| crystal | symmetry | theory | remark | total magnetic moment per atom [μB/atom] |
|---|---|---|---|---|
| Li2 S4 Si1 Sn1 | I-42m | DFT-r2SCAN | - | 0.00 |
| Ag3Fe(CN)6 | P-31m | DFT-r2SCAN | the magnetic order is undecided | 0.00 |
| Rb2PdSe2 | Immm | r²SCAN+rVV10 | - | 0.00 |
| O1 Ti3 | R-3c | DFT-r2SCAN | - | 0.00 |
| Bi3 Mn1 Rh1 | Cmmm | r²SCAN+rVV10 | - | 0.00 |
| Li1 Sb2 Tl1 Zn1 | Fmm2 | DFT-r2SCAN | - | 0.00 |
| Bi1 Gd1 Rh1 | P-62m | DFT-r2SCAN | - | 2.41 |
| Bi2 Li1 Pd1 Tl2 | F222 | DFT-PBE | - | 0.00 |
| F6 In1 K1 Ni1 | P-31c | r²SCAN+U | the magnetic order is undecided | 0.22 |
| Cl2 Fe2 O1 | Fddd | r²SCAN+U | - | 0.00 |
| As2 Cs2 Sn1 | Ibam | r²SCAN+rVV10 | - | 0.00 |
| Co2 Fe1 Ir5 | Immm | DFT-r2SCAN | - | 0.00 |